Computed values

compound  space group  case  functional  net moment [μB/atom]
Fe<sub>5</sub>PtCoNi<sub>3</sub>  P4mm, no. 99  (001) biaxial strain, ε = +1.6%  PBEsol  1.72
Nb<sub>2</sub>Fe<sub>3</sub>Ni  R-3m, no. 166  ↑↑ spin arrangement  r²SCAN  0.61